Computed values

Formula & Space group & Case & Theory & Work function [eV] \\
\hline
SrPd$_2$Sb (010) surface & Pnma & 10.6 Å thick & DFT-PBEsol & 3.71 \\
TiSnSe$_4$ & C2/m & 2D sheet, 2-layer slab & HSE06+D3(BJ) & 6.08 \\
HfGe$_2$BiO$_8$ (100) surface & I$\bar{4}$m2 & 10.2 Å thick & DFT (r2SCAN) & 6.94 \\
Y$_6$ZnSe$_5$ (010) surface & C2/m & 12.1 Å thick & vdW-DF2 & 3.27 \\
Hf4S & P2/c & (001) surface, 5.7 Å film & DFT-PBEsol & 3.38 \\
V2GaC & P63/mmc & (11-20) surface, 7.3 Å film & DFT (LDA) & 4.10 \\
CrMoAs2 & Pmc21 & (010) surface, 12.5 Å film & HSEsol & 3.23 \\
Zr$_2$FeSi$_2$ (010) surface & C2/m & 7.7 Å thick & hybrid DFT (HSE06) & 4.01 \\
La$_4$SbSe$_2$S (110) surface & Imma & 12.2 Å thick & hybrid DFT (HSE06) & 2.55 \\
SrAu$_3$Si$_2$ (100) surface & C2/m & 14.6 Å thick & r²SCAN+D3(BJ)-ATM+SOC & 3.76 \\
Au$_3$In$_5$Sn (010) surface & Imm2 & 13.9 Å thick & hybrid DFT (HSE06) & 4.18 \\
SnPtO$_4$ (100) surface & Cmmm & 16.3 Å thick & BEEF-vdW & 7.40 \\
TaNiCu (11$\bar{2}$0) surface & P$\bar{6}$m2 & 8.3 Å thick & DFT-PBEsol & 4.85 \\
TaV5C4 & - & (100) film, about 12 Å thick (on the ordered crystal's own axes), with W for the outermost V & WC & 4.51 \\
Rb$_2$CoF$_4$ (001) surface & I4/mmm & 6.8 Å thick & DFT (r2SCAN) & 2.27 \\
FeRh4Si2 & R-3m & (10-11) surface, 6.9 Å film & DFT (r2SCAN) & 4.41 \\